Simulation summary

Q: What does rev-vdW-DF2 give for *Ru(CH2CHCHCH) → *Ru + *CH2CHCHCH on Ru(0001)?
A: The Ru-C distance in the transition state (breaking bond) is 3.05 Å, the magnitude of the transition state's imaginary frequency (rigid slab) is 192 cm-1, the net Bader charge on the adsorbate in the transition state is -0.77 e and the zero-point correction to the forward barrier is -0.11 eV.